DFT results

r2SCAN+U gives Cs3Mn2F6 (space group I4/mmm) a formation energy of -2.7 eV per atom.
r2SCAN gives CrRuIrO6 (space group P42nm, #102) a B0 of 263 GPa.